Simulation summary

In3Ga2Al3As8 [Cm], neutral Ga-on-In antisite (site 3 of 3), 48-atom cell, from the pure elements by HSE06 (remark: doubtful: it includes the strain energy of another functional's geometry) → ΔEf -0.35 eV
Ba2ZnIn3Ga4 [P-4m2], neutral Ga vacancy (site 3 of 3), 30-atom cell, from the pure elements by PBEsol → ΔEf 1.10 eV
tetragonal Ni7GaP2 [I4/mmm, #139], neutral V_Ni (10-fold site), 50-atom supercell, elemental reference states by LDA (remark: doubtful: it includes the strain energy of another functional's geometry) → ΔEf 1.24 eV
CsB3H3 [Fm-3m], neutral Cs vacancy, 28-atom cell, from the pure elements by r2SCAN+D3(BJ) (remark: doubtful: it includes the strain energy of another functional's geometry) → ΔEf 4.69 eV
monoclinic Rh3IrGe4 [Pm, #6], neutral C_i, 32-atom supercell, elemental reference states by r2SCAN → ΔEf 1.98 eV
trigonal ZrNbTe4 [P-3m1, #164], neutral Te_Nb, 24-atom supercell, elemental reference states by rVV10 → ΔEf 2.58 eV
trigonal In7AlAs3Sb5 [P3m1, #156], neutral Al_i, 48-atom supercell, elemental reference states by PET-OMat-S (machine-learned potential) → ΔEf 1.40 eV
Ag3Zn4Al4 [P-1], neutral H interstitial, 33-atom cell, from the pure elements by HSE06 (remark: doubtful: it includes the strain energy of another functional's geometry) → ΔEf 0.72 eV
hexagonal Y4SnN2S [P-6m2, #187], neutral V_Y (site 1 of 2), 32-atom supercell, elemental reference states by r2SCAN → ΔEf 2.99 eV
triclinic BiGaSe3 [P-1, #2], neutral V_Ga, 30-atom supercell, elemental reference states by HSE06 (remark: doubtful: it includes the strain energy of another functional's geometry) → ΔEf 3.36 eV
tetragonal MnSn4Te5 [I4, #79], neutral V_Te (next to 2 Mn and 4 Sn), 30-atom supercell, elemental reference states by HSE06 (remark: not the ground state; doubtful: it includes the strain energy of another functional's geometry) → ΔEf 2.22 eV
triclinic Ge2Bi3SbTe8 [P1, #1], neutral Ge_Te (site 8 of 8), 28-atom supercell, elemental reference states by r2SCAN+rVV10 → ΔEf 2.03 eV
MoCoGe4 [Pmc21], neutral Mo interstitial, 24-atom cell, from the pure elements by HSE06 (remark: doubtful: it includes the strain energy of another functional's geometry) → ΔEf 2.82 eV
orthorhombic FePd2Ni5 [Pbam, #55], neutral V_Fe, 32-atom supercell, elemental reference states by PET-OMat-S (machine-learned potential) → ΔEf 1.61 eV
monoclinic Ga3Al4As7 [Cm, #8], neutral V_Al (site 1 of 4), 28-atom supercell, elemental reference states by r2SCAN+D3(BJ)-ATM (remark: doubtful: it includes the strain energy of another functional's geometry) → ΔEf 4.45 eV
hexagonal Mn2AuC [P63/mmc, #194], neutral N_i, 32-atom supercell, elemental reference states by r2SCAN → ΔEf 2.30 eV
monoclinic FeSeS [P21/c, #14], neutral V_Fe, 24-atom supercell, elemental reference states by r2SCAN → ΔEf 2.40 eV
tetragonal AuAg12In2Sn [P4mm, #99], neutral V_Ag (site 8 of 8), 32-atom supercell, elemental reference states by vdW-DF (remark: doubtful: it includes the strain energy of another functional's geometry) → ΔEf 0.13 eV
V2CSi [P63/mmc], neutral Si vacancy, 32-atom cell, from the pure elements by PBEsol → ΔEf 1.91 eV
monoclinic TeAsI [P21/m, #11], neutral As_I, 24-atom supercell, elemental reference states by HSE06+D3(BJ) (remark: doubtful: it includes the strain energy of another functional's geometry) → ΔEf 2.76 eV
rhombohedral YSc6InN8 [R3m, #160], neutral V_N (site 6 of 8), 48-atom supercell, elemental reference states by MACE-MPA-0 (machine-learned potential) → ΔEf 1.65 eV
trigonal RbGaSbH [P3m1, #156], neutral Ne_i, 36-atom supercell, elemental reference states by HSE06 (remark: doubtful: it includes the strain energy of another functional's geometry) → ΔEf 0.74 eV
monoclinic Sn3Ge8Si [Cm, #8], neutral V_Ge (site 8 of 8), 36-atom supercell, elemental reference states by r2SCAN+D3(BJ) → ΔEf 1.52 eV
trigonal HgZn2SSe2 [P3m1, #156], neutral S_Se (next to 3 Hg and 1 Zn), 24-atom supercell, elemental reference states by LDA → ΔEf -0.40 eV
cotunnite-type MnF2 [Pnma], neutral Mn vacancy, 24-atom cell, Mn-rich by r2SCAN+rVV10 (remark: not the ground state) → ΔEf 4.33 eV
hexagonal ordered Hf0.25Zr0.75N [P-6m2, #187], neutral V_Zr (site 1 of 2), 32-atom supercell, elemental reference states by rev-vdW-DF2 (remark: doubtful: it includes the strain energy of another functional's geometry) → ΔEf 4.51 eV
tetragonal MgYPd5P2 [P4/mmm, #123], neutral V_Pd (14-fold site), 36-atom supercell, elemental reference states by r2SCAN+rVV10 → ΔEf 1.94 eV
V2Mo2Al3 [R-3m], neutral Mo vacancy, 28-atom cell, from the pure elements by LDA (remark: doubtful: it includes the strain energy of another functional's geometry) → ΔEf 2.19 eV
tetragonal YTiIr2Al [I-4m2, #119], neutral V_Y, 25-atom supercell, elemental reference states by optB88-vdW (remark: doubtful: it includes the strain energy of another functional's geometry) → ΔEf 4.06 eV
HgZnSSe [Cm], neutral Hg vacancy (site 2 of 3), 48-atom cell, from the pure elements by PET-OMat-S+D3(BJ) (machine-learned potential) → ΔEf 1.03 eV
KAuO2 [Cmcm], neutral K vacancy, 48-atom cell, from the pure elements by PBEsol → ΔEf 3.54 eV
orthorhombic TaNb7N5 [Amm2, #38], neutral H_i, 26-atom supercell, elemental reference states by PBEsol → ΔEf -0.48 eV